Computed values

With PET-OMat-S (machine-learned potential), we obtain for ZrPt2Si2 (zirconium platinum silicide) (No. 129) a lowest optical phonon at the zone centre (negative if imaginary) of 48.33 cm⁻¹.
With GGA-PBEsol, we obtain for Pd2AsSe (No. 14) a lowest optical phonon at the zone centre (negative if imaginary) of 52.25 cm⁻¹.
With GGA-PBEsol, we obtain for V2NiSi2 (C2/m) a lowest optical phonon at the zone centre (negative if imaginary) of 131.3 cm⁻¹.
With PET-OMAD-S (machine-learned potential), we obtain for HfTiTe4 (Imma) a lowest optical phonon at the zone centre (negative if imaginary) of 54.51 cm⁻¹.
With MACE-MPA-0 (machine-learned potential), we obtain for Co4PtNi3 (R3m) a lowest optical phonon at the zone centre (negative if imaginary) of 47.17 cm⁻¹.
Calculations on Sr4Te3 (R-3m) with GGA-PBEsol yield a lowest optical phonon at the zone centre (negative if imaginary) of 38.35 cm⁻¹.
With PET-OMAD-S (machine-learned potential), we obtain for AgCu3 intermetallic (No. 129) a lowest optical phonon at the zone centre (negative if imaginary) of 64.98 cm⁻¹.
With EAM (force field), we obtain for TaPt (Pmma) a lowest optical phonon at the zone centre (negative if imaginary) of -69.54 cm⁻¹.
With GGA-PBEsol, we obtain for Ni7Cu3 intermetallic (No. 12) a lowest optical phonon at the zone centre (negative if imaginary) of 120.5 cm⁻¹.
Calculations on HfIr8 intermetallic (No. 139) with GGA-PBEsol yield a lowest optical phonon at the zone centre (negative if imaginary) of 109.6 cm⁻¹.
Calculations on Pd5Au7 intermetallic (No. 12) with PET-OMat-S (machine-learned potential) yield a lowest optical phonon at the zone centre (negative if imaginary) of 37.90 cm⁻¹.
With GGA-PBEsol, we obtain for SrCa2Te3 (strontium calcium telluride) (No. 71) a lowest optical phonon at the zone centre (negative if imaginary) of 63.88 cm⁻¹.
Calculations on NaCdPS4 (No. 82) with MACE-MPA-0 (machine-learned potential) yield a lowest optical phonon at the zone centre (negative if imaginary) of 51.70 cm⁻¹.
With MACE-MPA-0 (machine-learned potential), we obtain for NiAgAl2 intermetallic (No. 123) a lowest optical phonon at the zone centre (negative if imaginary) of 69.40 cm⁻¹.
Calculations on CaMn2NP (No. 63) with PET-OMat-S (machine-learned potential) yield a lowest optical phonon at the zone centre (negative if imaginary) of 166.0 cm⁻¹.
Calculations on La3Au4Sn2 intermetallic (No. 12) with PET-OMat-S (machine-learned potential) yield a lowest optical phonon at the zone centre (negative if imaginary) of 15.65 cm⁻¹.